{"formula": "Bi2Sb4Te9", "sg": "P3m1, no. 156", "case": "Pb incorporated on the Sb sublattice (Pb_Sb) (site 2 of 4), 1-in-12 replacement", "xc": "r2SCAN", "calculated widest gap in the density of states around EF [eV]": 0.386, "calculated energy separation between the highest filled and lowest empty states [eV]": 0.000}
{"formula": "Nb2NiAl3", "sg": "P63/mmc", "case": "neutral Al-on-Ni antisite, 36-atom cell", "xc": "BEEF-vdW", "remark": "doubtful: the average over energy may be far from the value at the Fermi level itself, and can even change the other way", "D(E) averaged from about 0.4 eV below to about 0.4 eV above EF [states/eV per atom]": 0.429}
{"formula": "ScAu5", "sg": "P-62m", "xc": "r2SCAN", "enthalpy of formation [eV atom⁻¹]": -0.4}
{"formula": "SnPbS2(10-10) slab", "sg": "P-3m1, no. 164", "case": "slab thickness = 4.7 Å", "xc": "HSE06", "calculated direct gap Eg,dir [eV]": 1.264}
{"formula": "Ir3TeS", "sg": "R3, no. 146", "xc": "r2SCAN", "crystal density [g/cm³]": 13.64, "mean nearest-neighbour (NN) spacing [angstrom]": 2.433, "mean nearest-neighbour (NN) distance of tellurium for a coordination number of 6 [angstrom]": 2.631, "mean nearest-neighbour (NN) distance of sulfur for a coordination number of 6 [angstrom]": 2.430}
{"formula": "GaAlCuLiSe4", "sg": "I-4, no. 82", "xc": "SCAN+rVV10", "enthalpy of formation [eV atom⁻¹]": -0.8}
{"formula": "Ga4In4Mg", "sg": "I4/mmm, no. 139", "case": "neutral In-on-Ga antisite (In_Ga), supercell size: 27 atoms, reference: pure elements", "xc": "HSE06", "remark": "doubtful: it includes the strain energy of another functional's geometry", "E_f [eV]": 0.2}
{"formula": "Zn2BeS3", "sg": "Imm2, no. 44", "xc": "PBEsol", "bulk elastic modulus [GPa]": 84}
{"formula": "Sn4As3Se", "sg": "Cmmm, no. 65", "xc": "LDA", "calculated Eg [eV]": 0.0}
{"formula": "Al2CaSe4(100) slab", "sg": "I422, no. 97", "case": "slab thickness = 7.4 Å", "xc": "PBEsol", "specific surface energy [J m⁻²]": 0.2}
{"formula": "LaRu2Sb2", "case": "(101) film, about 8 Å thick (on the ordered crystal's own axes)", "xc": "HSE06", "calculated Eg [eV]": 0.0}
{"formula": "In2TeSe", "sg": "P-3m1", "xc": "PBE0", "calculated widest gap in the density of states around EF [eV]": 1.524, "calculated energy separation between the highest filled and lowest empty states [eV]": 1.524}